Calculated properties

With HISS, we obtain for an O vacancy with added N near the interface of amorphous Al2O3 on β-Ga2O3(-201) (0.7 Å into the amorphous Al2O3 from interface 2) (remark: one site in one model; a lower structure may be missing; includes a wider rearrangement of the stack; an unsure charge correction; not checked against measurements) a binding energy (positive if bound) relative to a free N atom (Fermi level at the VBM of β-Ga2O3) of 9.08 eV and a binding energy (positive if bound) relative to a free N atom (Fermi level at mid-gap of β-Ga2O3) of 1.48 eV.
Calculations on the sulfur-vacancy–nitrogen complex near the interface of amorphous-SiO2-capped monolayer MoS2 (1.5 Å from interface 1 in monolayer MoS2) with HISS (remark: one site in one model; not checked against measurements) yield a N binding energy at fixed charge state q = +1 (free-atom reference, positive = bound) of 5.43 eV, a N binding energy at fixed charge state q = 0 (free-atom reference, positive = bound) of 5.40 eV, a binding energy of N relative to the free atom (positive = bound), Fermi energy at the valence band edge of monolayer MoS2 of 5.40 eV and a binding energy (positive if bound) relative to a free N atom, Fermi level at mid-gap of monolayer MoS2 of 5.67 eV.
With HISS, we obtain for the oxygen-vacancy–nitrogen complex near the interface of amorphous-Al2O3-capped monolayer MoS2 (1.5 Å into the a-Al2O3 from interface 1) (remark: one site in one model; includes a wider rearrangement of the stack; its depth differs with its charge; not checked against measurements) a N binding energy at fixed charge state q = +1 (free-atom reference, positive = bound) of 4.35 eV.
Calculations on an O vacancy with added N near the interface of SiO2 on the polar faces of 4H-SiC (0.9 Å deep in amorphous SiO2 measured from interface 1, SiO2 on the (0001) Si face of 4H-SiC) with HSE06 (remark: one site in one model; its rebonding leaves an atom further out short of a bond; not checked against measurements) yield a N binding energy at fixed charge state q = +2 (free-atom reference, positive = bound) of 4.03 eV and a N binding energy at fixed charge state q = +1 (free-atom reference, positive = bound) of 5.29 eV.
With HISS, we obtain for V_O + N near the interface of a-HfO2 on a-In3GaZn2O8 (2.9 Å into the a-In3GaZn2O8 from interface 1) (remark: one site in one model; includes a wider rearrangement of the stack; a lower structure may be missing; its depth differs with its charge; not checked against measurements) a nitrogen binding energy (positive when bound, relative to the free atom) for a midgap Fermi level in amorphous In3GaZn2O8 of 1.72 eV.
With HISS, we obtain for a near-interfacial (V_O + N) defect in the a-Al2O3/bixbyite In2O3(001) heterostructure (located in bixbyite-type In2O3 at a distance of 2.4 Å from interface 1) (remark: one site in one model; includes a wider rearrangement of the stack; not checked against measurements) a N binding energy at fixed charge state q = +2 (free-atom reference, positive = bound) of 1.23 eV.
With HSE06, we obtain for a V_O–N pair near the monoclinic HfO2(001)/amorphous SiO2 heterointerface (1.5 Å from interface 1 in m-HfO2) (remark: one site in one model; a lower state of another sort isn't counted; not checked against measurements) a N binding energy at fixed charge state q = +2 (free-atom reference, positive = bound) of 3.16 eV and a binding energy (positive if bound) relative to a free N atom (Fermi level at mid-gap of monoclinic HfO2) of 5.42 eV.
Calculations on V_O + N near the interface of a-SiO2 on a-InGaZnO4 (2.2 Å into the a-InGaZnO4 from interface 2) with HSE06 (remark: one site in one model; not checked against measurements) yield a N binding energy at fixed charge state q = 0 (free-atom reference, positive = bound) of 4.34 eV.